compound & space group & case & method & remark & result & expt. \\
\hline
monoclinic GaAl2As2Sb & Cm, no. 8 & (010) slab, t_film = 4.2 Å & PBE & - & ionisation energy 5.3 eV & - \\
orthorhombic In2Ga2SbP3 & Cmm2, no. 35 & - & MACE-MPA-0 (machine-learned potential) & - & E_form -0.2 eV atom⁻¹ & - \\
Nb6C2N & P312 & - & PBEsol & - & mass density 8.141 g/cm^3; average nearest-neighbour interatomic distance 2.153 Å; cell length a 5.339 Å; length of lattice vector c 4.920 Å; N–neighbour distance averaged over the 6 closest atoms 2.148 Å; C–neighbour distance averaged over the 6 closest atoms 2.171 Å & - \\
tetragonal CoNi3 & I4/mmm, no. 139 & - & PET-OMat-S (machine-learned potential) & - & Hill shear modulus 96.86 GPa; E_Hill 248.8 GPa; elastic constant C11 269.4 GPa; elastic constant C12 153.6 GPa; elastic constant C13 152.8 GPa; elastic constant C33 270.8 GPa & - \\
FeCo & P-6m2 & (11-20) surface, 7.3 Å film & SevenNet-l3i5 (machine-learned potential) & - & surface formation energy 3.0 J m⁻² & - \\
trigonal ordered Sn0.25Si0.25Ge0.5 & P3m1, no. 156 & point defect V_{Ge}^{0} (site 2 of 6), 36-atom supercell & PBEsol & - & average outward movement of the atoms coordinating the defect site -0.508 Å; largest displacement of a host atom 0.509 Å & - \\
CuPt-ordered GaP0.5As0.5 & - & (11-20) slab, t_film = 4.0 Å & HSE06@PBE & - & calculated energy band gap 1.3 eV & bulk GaP0.5As0.5 (alloy, F-43m): band gap 2.05 eV \\
orthorhombic InAlO3 & Imma, no. 74 & - & WC & doubtful: it includes the strain energy of another functional's geometry & E_form -2.3 eV atom⁻¹ & - \\